Calculated properties

crystal  space group  method  result
Ni₄ZnSb  C2/m  DFT (r2SCAN)  ρλ along the worst axis 11.4 ×10⁻¹⁶ Ω m²
PdPtAuB  R3m  DFT (r2SCAN)  ρλ along the worst axis 20.0 ×10⁻¹⁶ Ω m²
Hf₂Ir₃Al₉  Cmcm  DFT (r2SCAN)  ρλ along the worst axis 129 ×10⁻¹⁶ Ω m²
MgRhAs  P4/nmm  DFT (r2SCAN)  ρλ along the worst axis 21.6 ×10⁻¹⁶ Ω m²; transport spin polarization Pt 13 %
Hf₅GaSb₃  P6₃/mcm  DFT (r2SCAN)  ρλ along the worst axis 40.2 ×10⁻¹⁶ Ω m²
BaCu2Al  P63/mmc  DFT (r2SCAN)  ρλ along the worst axis 48.7 ×10⁻¹⁶ Ω m²
BaIr2GaGe  P4/nmm  DFT (r2SCAN)  ρλ along the worst axis 23.8 ×10⁻¹⁶ Ω m²
Ba2Au5Ga2  P4/mmm  DFT (r2SCAN)  ρλ along the worst axis 18.2 ×10⁻¹⁶ Ω m²
Y5BiSb4  Immm  r2SCAN+rVV10  ρλ along the worst axis 73.1 ×10⁻¹⁶ Ω m²
Sc₆P₂S  P2₁/c  DFT (r2SCAN)  ρλ along the worst axis 33.6 ×10⁻¹⁶ Ω m²
MgPt₃Cu₂  Cmmm  DFT (r2SCAN)  ρλ along the worst axis 15.1 ×10⁻¹⁶ Ω m²
Fe₆CoAl  P4/mmm  DFT (r2SCAN)  ρλ along the worst axis 12.4 ×10⁻¹⁶ Ω m²; transport spin polarization Pt 84 %
LaSn2Sb  P4/mmm  r2SCAN+rVV10  ρλ along the worst axis 12.5 ×10⁻¹⁶ Ω m²
Ni₆IrZn₂  C2/m  DFT (r2SCAN)  ρλ along the worst axis 19.7 ×10⁻¹⁶ Ω m²
CaYGa₂Al₂  P3̄m1  DFT (r2SCAN)  ρλ along the worst axis 43.5 ×10⁻¹⁶ Ω m²
YRu2Ga2C  P4/mmm  DFT (r2SCAN)  ρλ along the worst axis 14.3 ×10⁻¹⁶ Ω m²